{"compound": "Hf1 O4 Zr1", "space_group": "Pc, no. 7", "system": "Ti atom occupying a Hf lattice site (TiHf), net spin 0 μB at charge 0 and 1 μB at charge -1", "method": "HISS", "remark": "the host also self-traps holes; such values missed their lab check", "vertical transition energy for radiative hole capture, initial charge state -1 [eV]": 2.70, "E_abs for hole photoemission to the valence band from q = 0 (vertical) [eV]": 5.15}
{"compound": "anatase TiO2", "space_group": "I41/amd", "system": "Ge on Ti's site, net spin 1 μB at charge +1 and 0 μB at charge 0", "method": "HSE06 hybrid DFT", "remark": "such energies were too low in their lab check", "E_em^vert (e⁻ capture, initial q = +1) [eV]": 1.56}
{"compound": "monoclinic HfO2", "system": "Li–Ti defect pair (Li_{i}–Ti_{Hf}), net spin 1 μB at charge +2 and 0 μB at charge +1", "method": "DD-r2SCAN", "remark": "the same atoms are lower as another defect; such values missed their lab check", "E_em^vert (e⁻ capture, initial q = +2) [eV]": 4.49}
{"compound": "β-Ga2O3", "space_group": "C2/m", "system": "Ca on Ga's site next to a vacancy of O, on the O site with 3 Ga neighbours at a mean 1.91 Å and the Ga site with 6 O neighbours at a mean 2.00 Å, net spin 1 μB at charge +2 and 0 μB at charge +1, in a metastable form at charge +2", "method": "DD-r2SCAN", "remark": "such values missed their lab check", "E_em^vert (e⁻ capture, initial q = +2) [eV]": 3.07}
{"compound": "4H-SiC", "system": "vacancy–S defect pair (VC–SC), on the hexagonal site of C and the hexagonal site of C, net spin 1 μB at charge +1 and 0 μB at charge 0", "method": "DD-r2SCAN", "remark": "such values missed their lab check", "E_em^vert (e⁻ capture, initial q = +1) [eV]": 1.09, "vertical photoionization energy for electron emission from charge state 0 [eV]": 2.23, "vertical transition energy for radiative hole capture, initial charge state 0 [eV]": 1.27, "E_abs for hole photoemission to the valence band from q = +1 (vertical) [eV]": 2.41}
{"compound": "wurtzite GaN", "system": "H–Fe defect pair (H_{i}–Fe_{Ga}), net spin 5 μB at charge +1 and 4 μB at charge 0, in a metastable form at charge 0", "method": "r2SCAN meta-GGA", "remark": "such energies were too low in their lab check", "E_em^vert (e⁻ capture, initial q = +1) [eV]": 0.34, "vertical photoionization energy for electron emission from charge state 0 [eV]": 1.82, "vertical transition energy for radiative hole capture, initial charge state 0 [eV]": 0.55, "E_abs for hole photoemission to the valence band from q = +1 (vertical) [eV]": 2.03}